## alpha-cristobalite SiO₂ (101) surface carrying 4.9 × 10¹⁴ single silanols/cm², band of the O-H stretch of weakly hydrogen-bonded OH bonded to Si (the highest in wavenumber of 3 such; 2 modes per cell) at the reacting site after the step Hf-O-H* + ZrCl4 → Hf-O-ZrCl3* + HCl (earlier: HfCl4 binds at O-H and loses Cl as HCl, then H2O replaces the grafted group's Cl with OH, releasing HCl (three times)), 1.6 nm² cell
r2SCAN+rVV10 results
remark: such values missed their lab check in r2SCAN+rVV10; the product may have lower forms
lowest harmonic normal-mode frequency within the band: 3748 cm-1
maximum harmonic wavenumber among the band's modes: 3778 cm-1